Calculated properties

Compound; Space group; System; Theory; Result
monoclinic Ca2Sr5; #15; (001) surface plane, 15.9 Å thin film; PBEsol; "mean nearest-neighbor separation 3.989 Å; slab thickness d between the centres of the outermost atoms 15.13 Å; closest atom–atom distance 3.918 Å"
Ca6HfO8; Fm-3m; -; r2SCAN; formation energy -3.40 eV per atom
rhombohedral Ni3Cu2Ge2; #166; (0001) surface plane, 12.3 Å thin film; LDA; DOS within ~0.2 eV of E_F 0.432 states/eV per atom
CaPdSi; P21/c; Pt substituting for Pd, 1 in 8; PET-OMat-S (machine-learned potential); energy of substitution -0.52 eV
Sc2Te3; C2/m; (010) surface, 12.2 Å film; r²SCAN+SOC; IP 4.95 eV
Be2Zn2STe3; P-4m2; Au substituting for Be, 1 in 8; BEEF-vdW; "theoretical largest gap near E_F 1.092 eV; theoretical HOMO-LUMO energy gap ΔE_HL 0.000 eV"
tetragonal Rh6TiHf; #123; Mn-for-Hf substitution, on 1 of 4 sublattice sites; PET-OMat-S (machine-learned potential); energy of substitution 2.81 eV
tetragonal Al4La2SrBaO12; #139; -; r2SCAN; "DOS within ~0.4 eV of E_F 0.600 states/eV per atom; ΔE_mix vs. P4/mmm BaLaAl2O6 and P4/mmm SrLaAl2O6 3.519 meV per atom"